First-principles data

Ca3CdC4O12 (space group P-1) by MACE-MPA-0 (machine-learned potential) (remark: doubtful: the cell and its end members may not have kept one structure) -> enthalpy of mixing ΔH_mix from the Pnma end members CaCO3 and CdCO3 1.521 meV atom⁻¹